Calculated properties

- BaSrTiRuO6 (F-43m): hybrid DFT (HSE06) volume 12 Å³/atom
- ordered Al0.5Ga0.5Te0.25Se0.25S0.5 (Cm): rev-vdW-DF2 volume 25 Å³/atom